Calculated properties

| compound | symmetry | functional | result |
|---|---|---|---|
| Li4ErTm3Te8 | R-3m | r2SCAN+rVV10 | hole effective mass mh* in the (001) plane 0.53 m₀; hole effective mass along the c axis 0.63 m₀ |
| C12H24N6O6S4 | P-1 | r2SCAN+rVV10 | hole effective mass at 2° from the a axis 5.5 m₀ |
| (NH4)2HAsO4 | P2_1/c | r2SCAN+rVV10 | b-axis hole effective mass 18 m₀; effective hole mass along a direction tilted 10° from the c axis 20 m₀; effective hole mass along a direction tilted 10° from the normal to the b–c plane 28 m₀ |
| Ba4NiTa10O30 | C2 | r2SCAN+U | b-axis hole effective mass 1.6 m₀; hole effective mass along the c axis 1.8 m₀; effective mass of holes normal to the (100) plane 6.2 m₀ |
| Al2TeSeCl2 | Cm | r2SCAN+rVV10 | b-axis hole effective mass 0.21 m₀; hole effective mass along the c axis 4.8 m₀ |
| Tl6O2Se | P31m | r2SCAN+rVV10 | hole effective mass mh* in the (001) plane 0.49 m₀; hole effective mass along the c axis 0.34 m₀ |
| CaCdP2O7 | P-1 | r2SCAN meta-GGA | hole effective mass at 18° from the normal to the ab plane 3.2 m₀; effective hole mass along a direction 21 degrees from the crystallographic b axis 4.1 m₀; hole effective mass at 22° from [1−11] 13 m₀ |
| SeIBr | Cm | r2SCAN+rVV10 | hole effective mass at 17° from the normal to the ab plane 0.57 m₀; b-axis hole effective mass 1.1 m₀; hole effective mass at 17° from the a axis 13 m₀ |